Simulation summary

AuCaB (P-6m2), lattice parameters set to CaIrB values / r2SCAN+rVV10 (remark: doubtful) / average Fermi velocity 6.012 10⁵ m/s